Calculated properties

* monoclinic La6PSb5 (0 1 0) in C2/m, 20.3 Å thick: r2SCAN meta-GGA mean nearest-neighbour distance 3.148 Å, separation of the film's two opposite outermost atomic planes 18.47 Å, smallest interatomic separation 2.930 Å
* hexagonal Ti4GaGeN2 (11-20) in P-6m2, 6.0 Å thick: r2SCAN meta-GGA mean nearest-neighbour distance 2.154 Å, separation of the film's two opposite outermost atomic planes 5.028 Å, smallest interatomic separation 1.928 Å
* rhombohedral Mg4Pt3 (0001) in R-3m, 7.1 Å thick: r2SCAN meta-GGA mean nearest-neighbour distance 2.660 Å, separation of the film's two opposite outermost atomic planes 5.312 Å, smallest interatomic separation 2.656 Å
* monoclinic ordered In0.4Ga0.6P0.4Sb0.6 (0 1 0) in Cm, 8.5 Å thick: HSE06 hybrid DFT mean nearest-neighbour distance 2.483 Å, separation of the film's two opposite outermost atomic planes 7.457 Å, smallest interatomic separation 2.328 Å